When the Nb(110)/Ga2AsP(100) [zincblende (110)] interface is calculated with r2SCAN+rVV10 (remark: this method failed a lab check: work of separation), the ideal work of separation (W_sep) is 2.72 J/m^2.

We ran r2SCAN+rVV10 on the Ca3Ti2O7(110)/BiNbO4(010) interface and found that its ideal work of separation (W_sep) is 0.715 J/m^2, its minimum distance across the interface d_min is 2.25 Å and its interface dipole is 0.0128 eV.

When the SiS2(010)/KH(100) interface is calculated with r2SCAN+rVV10, the ideal work of separation (W_sep) is 0.155 J/m^2, the minimum distance across the interface d_min is 3.56 Å and the interface dipole is 0.177 eV.

When the Pt(110)/ScSi(010) interface is calculated with r2SCAN+rVV10, the ideal work of separation (W_sep) is 5.36 J/m^2, the minimum distance across the interface d_min is 2.31 Å and the junction contact potential is 2.79 eV.

We ran r2SCAN+rVV10 on the Ca3Ti2O7(110)/IrF3(01-12) interface and found that its ideal work of separation (W_sep) is 1.91 J/m^2, its minimum distance across the interface d_min is 2.00 Å and its interface dipole is -2.56 eV.

We ran r2SCAN+rVV10 on the Bi3Se4(0001)/MoSe2(0001) interface (remark: this method failed a lab check: work of separation) and found that its ideal work of separation (W_sep) is 0.259 J/m^2.

When Pnma SrRuO3(010) on I-42d CuBSe2(101) is calculated with r2SCAN+rVV10 (remark: this method failed a lab check: work of separation), the ideal work of separation (W_sep) is 1.31 J/m^2.

We ran r2SCAN+rVV10 on Pnma Cs2S(101) on P42/m La2Pd2O5(100) and found that its ideal work of separation (W_sep) is 0.788 J/m^2, its minimum distance across the interface d_min is 2.82 Å and its interface dipole is -1.34 eV.

We ran r2SCAN+rVV10 on the TmMg(100)/TiAl3(001) interface and found that its ideal work of separation (W_sep) is 2.76 J/m^2, its minimum distance across the interface d_min is 2.98 Å and its junction contact potential is -1.11 eV.

When the AgCoO2(0001)/CaS(100) interface is calculated with r2SCAN+rVV10, the ideal work of separation (W_sep) is 1.14 J/m^2, the minimum distance across the interface d_min is 2.31 Å and the interface dipole is 2.44 eV.

We ran r2SCAN+rVV10 on Fm-3m Pt(111) on R-3m RbLaO2(10-14), fit 3 (remark: this method failed a lab check: work of separation) and found that its ideal work of separation (W_sep) is 1.06 J/m^2.

We ran r2SCAN+rVV10 on the LaMg(110)/Ta(110) interface and found that its ideal work of separation (W_sep) is 2.63 J/m^2, its minimum distance across the interface d_min is 2.89 Å and its junction contact potential is -1.58 eV.

We ran r2SCAN+rVV10 on the Ti(10-10)/PbZrO3(011) interface (remark: this method failed a lab check: work of separation) and found that its ideal work of separation (W_sep) is 3.41 J/m^2.

We ran r2SCAN+rVV10 on the tetragonal BaTiO3(100)/WSe2(0001) interface and found that its ideal work of separation (W_sep) is 0.519 J/m^2 and its minimum distance across the interface d_min is 2.96 Å.

When the TiN(100)/BeTe(100) interface is calculated with r2SCAN+rVV10 (remark: this method failed a lab check: work of separation), the ideal work of separation (W_sep) is 1.17 J/m^2.

We ran r2SCAN+rVV10 on Pbca ZnAs(010) on Pnnm RuSb2(110) and found that its ideal work of separation (W_sep) is 0.838 J/m^2, its minimum distance across the interface d_min is 2.59 Å and its interface dipole is 0.232 eV.